DFT results

With HSE06 at r²SCAN's lattice, we obtain for a Cl_C center in 4H-silicon carbide (4H polytype, charge +2, Cs symmetry, atom: the defect's Cl, with 4 Si as neighbours) a highest single-atom vibrational wavenumber with all other atoms frozen of 296 cm-1.

Calculations on the Mg_Ga–V_Ga pair in wurtzite gallium nitride (space group P6_3mc, No. 186) (M_tot = 3 μ_B at q = -1, M_tot = 2 μ_B at q = -2) with DFT-HSE06 (remark: the spin is unsure; the pair isn't bound at some charges; the carrier moves to other atoms on the way, and a lower barrier may exist; such barriers missed their lab check, and real ones can be far lower) yield a classical hole trapping barrier from configuration-coordinate potential energy curves, defect charge -2 before capture of 1.70 eV and a Marcus barrier for hole capture in charge state -2 of 0.69 eV.

Calculations on C on Ga's site at the coherent twin boundary on (111) in gallium phosphide (GaP) (space group F-43m, No. 216) (rotational twin, q = +1, referenced to the corresponding bulk site on the polar fault's low-energy side) with r²SCAN (VASP) (remark: not checked against measurements; uncertain by about 0.005 eV from the potential step across the fault) yield a site energy at 1.2 Å from the fault center toward the anion face (hexagonal stacking) of 0.049 eV, a site energy at 2.0 Å from the fault center toward the cation face (cubic stacking) of -0.032 eV, a site energy at 4.3 Å from the fault center toward the anion face (cubic stacking) of 0.020 eV, a site energy at 5.1 Å from the fault center toward the cation face (cubic stacking) of 0.001 eV and a site energy at 7.5 Å from the fault center toward the anion face (cubic stacking) of 0.002 eV.

Calculations on the bimolecular gas-phase exchange HfF4 + SiCl(CH3)3 → HfClF3 + SiF(CH3)3 with PW6B95-D3(BJ)//ωB97X-D3(BJ) (remark: not checked against measurements) yield a ΔH_rxn at 298 K of -19.2 kJ mol⁻¹.

Calculations on the N_O–V_In pair in bixbyite indium oxide (space group Ia-3, No. 206) (charge +1, spin 1/2, on the In site with 6 O at a mean 2.19 Å, about C1 symmetry, nucleus: In with 6 O at 2.11 to 2.39 Å, 3.55 Å from the atom with the most spin) with PBEsol on HSE06 geometries (remark: this charge is never the stable one; the isotropic part lacks core polarization) yield a Fermi contact hyperfine parameter a of ¹¹⁵In of 64.1 MHz and a ¹¹⁵In anisotropic HF coupling A_aniso (A∥ = A_iso + 2A_aniso) of 1.63 MHz.

Calculations on Hf on Ti's site in TiC (space group Fm-3m) (rich limits set by the pure elements or spontaneous vacancies, ignoring other compounds) with optB86b-vdW on r²SCAN geometries (remark: not checked against measurements) yield a solution energy of Hf under Ti-rich conditions, relative to bulk Hf of -0.77 eV and a solution energy of Hf under C-rich conditions, relative to bulk Hf of -1.63 eV.

With DFT-r2SCAN, we obtain for a Zn atom (bonded to 4 O; 2.97 Å from the defect) at an O vacancy holding one H (charge -1; as H on metal; the missing O was bonded to 3 In and 1 Zn; nearest metals In at 1.6 Å, In at 2.0 Å, Zn at 2.3 Å, In at 2.7 Å and In at 3.6 Å) in amorphous In-Zn oxide (In:Zn = 1:3) (remark: such values missed their lab check; a learned potential made the glass; it may ionize in a larger cell; metals trap two of the electrons, and in HSE06 such forms are almost never as stable as charge +1) a C_Q(⁶⁷Zn) of 18.5 MHz and an EFG asymmetry parameter η of 0.27.

Calculations on a Si atom (bonded to 3 Si at 2.31 to 2.33 Å and 1 Ge at 2.37 Å; 4.0 Å from the defect's centre; 6.0 Å into the Si0.75Ge0.25 from the Si0.75Ge0.25/SiO2 interface at the channel's upper face) at C on Si's site with added H (charge 0; spin moment 1 μB; 3.1 Å into the Si0.75Ge0.25 from the Si0.75Ge0.25/SiO2 interface at the channel's upper face) in a stack of HfO2/SiO2 on (001) Si0.75Ge0.25 coherently strained to silicon with r²SCAN ΔSCF on HSE06 geometries (remark: atoms' shifts narrowly missed their lab check; one small model of the interface; the alloy is an ordered stand-in; the mean of any spin-split line; the frozen core made Si's shifts 12% too large in test molecules) yield a Si 2p binding energy shift with respect to the same atom without the defect of -0.08 eV.

With DFT-PBEsol, we obtain for polar orthorhombic HfO2 (space group Pca2_1) with 6.25% of the cations replaced by Y and 6.25% by V (zero pressure, one Hf28Y2V2O64 SQS) (remark: not checked against measurements) an a-axis lattice constant of 5.260 Å, a b-axis lattice parameter of 5.017 Å and a unit-cell parameter c of 5.057 Å.

With r²SCAN on HSE06 geometries, we obtain for the Sn_Hf–Sn_Hf pair in baddeleyite-type hafnium oxide (charge -1, spin 1/2, about C1 symmetry, nucleus: O with 2 Hf at 2.01 to 2.10 Å and 1 Sn at 2.06 Å, 2.06 Å from the atom with the most spin) (remark: this charge is never the stable one) a ¹⁷O CQ of -1.99 MHz and a ∫(ρ↑ − ρ↓) dV over the atom's Voronoi cell of 0.058 electrons.

With ωB97X-D3(BJ), we obtain for the gas-phase abstraction Ga(C2H5)3 + O → Ga(CH3CH)(C2H5)2 + OH an entropy of activation along the spin-triplet route from free reactants at 298 K (1 bar standard state) of -109.6 J/(mol K) and a zero-point energy contribution to the activation enthalpy relative to the separated reactants on the triplet pathway of -14.5 kJ mol⁻¹.

With LAK on r²SCAN geometries, we obtain for a Zn atom (bonded to 4 O; 3.66 Å from the defect) (the higher in coupling of 2 such) at an O vacancy holding one H (charge -1; as H on metal; the missing O was bonded to 1 In and 3 Zn; nearest metals Zn at 1.9 Å, Zn at 2.0 Å, Zn at 2.1 Å, In at 2.6 Å and Zn at 3.1 Å) in amorphous In-Zn mixed oxide with a molar In-to-Zn ratio of 1:5 (remark: such values missed their lab check; a learned potential made the glass; metals trap two of the electrons, and in HSE06 such forms are almost never as stable as charge +1; the sign means little, as η is near 1) a C_Q(⁶⁷Zn) of -12.0 MHz.